Calculated properties

Compound & Space group & System & Functional & Remark & Result \\
\hline
PbCs2Si & No. 63 & - & PBEsol & - & V/N 41 Å³/atom \\
TeBr3 & No. 8 & - & r2SCAN+D3(BJ) & - & E_form -0.6 eV per atom \\
C4H6N4O3S2 & No. 2 & ε_biax = -0.5% in the (100) plane & r2SCAN+D3(BJ) & - & first-shell H bond distance (max.) 1.093 Å \\
AgK5As2 & No. 166 & with the lattice vectors of Rb5AgAs2 & PBEsol & - & elastic constant C33 32.57 GPa; elastic constant C44 2.60 GPa; polycrystalline Poisson's ratio ν (Hill average) 0.310; longitudinal wave velocity of the polycrystalline aggregate 2.587 km s⁻¹; speed of sound (shear waves, polycrystal) 1.357 km s⁻¹; elastic Debye temperature θD 137.8 K \\
Sn2InCuO6 & No. 146 & -4.5% uniaxial deformation along [0001] & r²SCAN & - & strain averaged over the two transverse directions 0.985 % \\
Mg3S2Te & No. 164 & -3% uniaxial deformation along [11-20] & PBEsol & - & energy difference ΔE with respect to the unstrained lattice 5.993 meV per atom; uniaxial normal stress (compression negative) -3.256 GPa \\
NiAgF4 & Cmmm & - & PET-OMat-S (machine-learned potential) & doubtful: it relaxed to a cell whose proportions differ from the given one's by over 8% & lowest optical phonon frequency at Γ (imaginary shown as negative) -98.52 cm-1 \\
ordered Ga0.875Al0.125Te0.375Se0.625 & No. 156 & ε_biax = +1.5% in the (0001) plane & MACE-MPA-0+D3(BJ) (machine-learned potential) & - & V/N 27 Å³/atom \\
GaIn5As2Sb4 & No. 8 & (010) in-plane biaxial strain of +1%, no out-of-plane cell relaxation & optPBE-vdW & - & energy difference ΔE with respect to the unstrained lattice 1.878 meV per atom; mean in-plane stress (negative in compression) 0.905 GPa \\
Co3Ni & P-6m2 & - & PBEsol+SOC & - & net spin moment 1.4 μ_B/atom \\
MoCrNb2 & No. 123 & - & HSE06 & doubtful: it includes the strain energy of another functional's geometry & E_form 0.2 eV per atom \\
ordered Sn0.4Si0.2Ge0.4 & No. 160 & - & GFN1-xTB (tight binding) & - & V/N 27 Å³/atom \\